the reaction Mo(N(CH3)2)4(g) + 4 N2H4(g) → Mo(s) + 8 HCN(g) + 16 H2(g) + 2 N2(g) by ωB97M-V with measured sublimation enthalpies (remark: this method missed its lab check) -> 298 K reaction enthalpy 7.09 eV
reaction 2 Ru(Me-amd)2(CO)2(g) + 3 SiH3CH3(g) → Ru2Si3(s) + 4 CH3NCCH2(g) + 3/2 C2H2(g) + 4 HCN(g) + 4 CO(g) + 27/2 H2(g), Me-amd: N,N'-dimethylacetamidinate by ωB97M(2) with measured sublimation enthalpies and rev-vdW-DF2's formation energy of the solid (remark: the same calculation in ωB97M-V missed its lab check) -> 298 K reaction enthalpy 17.03 eV
the reaction CoCp(CO)2(g) + 6 H2O2(g) → Co(s) + 7 CO2(g) + 17/2 H2(g) by ωB97M(2) with measured sublimation enthalpies (remark: the same calculation in ωB97M-V missed its lab check) -> 298 K reaction enthalpy -16.39 eV
reaction Ni(acac)2(g) + 16 H2O(g) → Ni(s) + 10 CO2(g) + 23 H2(g), acac: acetylacetonate by ωB97M-V with measured sublimation enthalpies (remark: this method missed its lab check) -> 298 K reaction enthalpy 7.48 eV
reaction Ru(EtCp)2(g) + Al(CH3)3(g) → RuAl(s) + 14/3 CH3CCH(g) + 11/12 C2H4(g) + 7/6 CH4(g) by ωB97M-V with measured sublimation enthalpies and rev-vdW-DF2's formation energy of the solid (remark: this method missed its lab check) -> 298 K reaction enthalpy 6.90 eV
net reaction Rh(CH₂CHCH₂)(CO)₂ (gas) + 3 O₂ (gas) ⟶ Rh (solid) + 3 CO₂ (gas) + 2 CO (gas) + 5/2 H₂ (gas) by ωB97M-V with measured sublimation enthalpies (remark: this method missed its lab check) -> 298 K reaction enthalpy -12.52 eV
reaction Ni(dmap)2(g) + AlH3(N(CH3)3)(g) → NiAl(s) + 2 CH3N(CH3)CH2C(CH3)O(g) + N(CH3)3(g) + 5/2 H2(g), dmap: 1-dimethylamino-2-propoxide by ωB97M-V with measured sublimation enthalpies and rev-vdW-DF2's formation energy of the solid (remark: this method missed its lab check) -> 298 K reaction enthalpy -0.48 eV
overall reaction Ni(PF₃)₄ (g) + 2SiH₂I₂ (g) → NiSi (s) + SiI₄ (g) + 4PF₃ (g) + 2H₂ (g) by ωB97M-V with measured sublimation enthalpies and rev-vdW-DF2's formation energy of the solid (remark: this method missed its lab check) -> 298 K reaction enthalpy -0.10 eV
reaction Ir(C2H4)2(acac)(g) + 14 HCOOH(g) → Ir(s) + 23 CO(g) + 29/2 H2(g) + 7 H2O(g), acac: acetylacetonate by ωB97M(2) with measured sublimation enthalpies (remark: the same calculation in ωB97M-V missed its lab check) -> 298 K reaction enthalpy 14.57 eV
reaction 5 Ti(N(CH₃)₂)4(g) + 12 SiHCl₃(g) → Ti₅Si₃(s) + 9 SiCl₄(g) + 20 CH₃NCH₂(g) + 16 H₂(g) by CCSD(T) with measured sublimation enthalpies and rev-vdW-DF2's formation energy of the solid -> 298 K reaction enthalpy 23.26 eV
reaction 2 Ti(N(CH3)2)2Cl2(g) + 4 SiH2I2(g) → TiSi2(s) + TiCl4(g) + 2 SiI4(g) + 4 CH3NCH2(g) + 6 H2(g) by CCSD(T) with measured sublimation enthalpies and rev-vdW-DF2's formation energy of the solid -> 298 K reaction enthalpy 4.86 eV
the reaction WH2Cp2(g) + 10 H2O(g) → W(s) + 10 CO(g) + 16 H2(g) by CCSD(T) with measured sublimation enthalpies -> 298 K reaction enthalpy 10.73 eV